compound	theory	energy of the defect level above the VB edge [eV]	decimal logarithm of the coefficient of hole capture [cm³/s]	radiative electron-capture coefficient Cn [10⁻¹³ cm³/s]
antimony in GaN	VASP (HSE06 on PBE+U geometries)	1.189	-12.3	1.97